HSE06 with independent particles run on SnBi2S4 [Pnma], wavelength: 193 finished: α at 193 nm based on the HSE06 electronic structure = 144.59 per μm, electronic contribution to the relative permittivity from HSE06 bands at the independent-particle level = 10.64